crystal & system & method & remark & result \\
\hline
amorphous SiO2 surface with an OH density of 4.1 nm⁻² & reaction GeH4 → GeH3* + H* (with the H going to the surface's O, opening one of the surface's Si-O bonds), 1.45 nm² cell & rev-vdW-DF2//r2SCAN+rVV10 & r2SCAN+rVV10 missed its lab check on barriers; one patch of a glass that a learned potential made; the reference surface relaxed to a lower form; the slab has a lower form & surface reaction barrier starting from the adsorbed state 2.37 eV; apparent barrier (transition state vs. separated reactants) 2.08 eV \\
H/Si0.5Ge0.5(100)-(2×1) at a coverage of one H on each dimer atom & etch step (*GeH)(*Si)2SiF + HF(g) + H2O(g) → (*Si)2SiF2 + *GeH2 + H2O(g) (HF breaking the Si-Ge dimer bond, with H2O as the proton's relay), at the Si that starts bonded to F at 1.62, Si at 2.35, Si at 2.36 and Ge at 2.46 Å, whose 2.46 Å bond breaks, 1.22 nm² cell & RPBE//r2SCAN+rVV10 & r2SCAN+rVV10 missed its lab check on barriers; one random arrangement of the alloy & E_act (adsorbed reactants → TS) 1.08 eV; E(TS) − E(separated reactants) 0.74 eV; reverse barrier from the adsorbed products 1.63 eV; overall activation energy (maximum energy rise from any state to any later state, desorption included) 1.22 eV \\
Si(100)-2×1 covered by NH2 and H (one each per dimer), same-side NH2 arrangement along the dimer row & reaction N-H* + InMe3 → N-InMe2* + CH4 (first ligand exchange), 1.18 nm² cell & ωB97M-V//r2SCAN+rVV10 & r2SCAN+rVV10 missed its lab check on barriers & barrier height referenced to the adsorbed state 1.24 eV; apparent activation energy (TS relative to the separated reactants) 0.24 eV; reverse barrier from the adsorbed products 1.84 eV \\
bare (0001) face of cobalt & reaction Ti(NMe2)4 → C8H23N4Ti* + H* (by C-H scission; Ti(NMe2)4 = tetrakis(dimethylamido)titanium), 0.84 nm² cell & r2SCAN+rVV10 & this method missed its lab check on barriers; crowded by its periodic images & surface reaction barrier starting from the adsorbed state 0.60 eV; apparent barrier (transition state vs. separated reactants) -1.65 eV \\
β-Si3N4(0001) with 6.0 NH2 and 6.0 NH per nm² & etch step (*N)SiF3 + MeOH(g) → *NH + SiF3(OCH3)(g) (MeOH breaking the last Si-N back bond; once the site has reacted with 2 HF; the site also has a dative bond), 1.50 nm² cell & HSE06-D3(BJ)//r2SCAN+rVV10 with a ωB97M-V cluster correction & r2SCAN+rVV10 missed its lab check on barriers; the reference surface relaxed to a lower form & E_act (adsorbed reactants → TS) 1.07 eV; E(TS) − E(separated reactants) 0.52 eV; reverse barrier from the adsorbed products 1.55 eV \\
anatase TiO2(001) without adsorbates & etch step CF4(g) → CF3 (on 1 O and 1 Ti) + F (on 1 Ti) (CF4 breaking its C-F bond), 1.28 nm² cell & r2SCAN+rVV10 & not checked against measurements; a higher saddle may lie on the way; the saddle covers only a later part of the step & E(TS) − E(adsorbed state) 1.66 eV; energy of the transition state relative to the isolated reactants 1.38 eV; overall activation energy, taken as the largest climb from any state to a later one 1.66 eV \\
monoclinic-phase ZrO2(-111) with no adsorbates & reaction HfCl3* → HfCl2* + Cl* (further dissociation; following HfCl4 → HfCl3* + Cl*; the grafted Hf is bonded to two O of the surface), 1.33 nm² cell & r2SCAN+rVV10 & not checked against measurements & energy barrier 0.74 eV; reverse barrier 0.16 eV \\
amorphous Al2O3 surface with an OH density of 7.2 nm⁻² & reaction O-H* + SiH3Cl → O-SiH3* + HCl, 1.11 nm² cell & r2SCAN+rVV10 & this method missed its lab check on barriers; a higher saddle may lie on the way; includes a surface proton's move; one patch of a glass that a learned potential made; other bonds change too; the saddle may be that of another motion; the slab has a lower form & surface reaction barrier starting from the adsorbed state 0.63 eV \\
Ru(0001) surface, no adsorbates or surface termination groups & reaction Pt(MeCp)Me3 → C9H15Pt* + H* (dissociative adsorption), 1.01 nm² cell & r2SCAN+rVV10 & this method missed its lab check on barriers & barrier height referenced to the adsorbed state 0.17 eV; apparent activation energy (TS relative to the separated reactants) -1.61 eV; reverse barrier 0.79 eV; overall reaction barrier, maximum energy rise from any state to a subsequent state 0.17 eV \\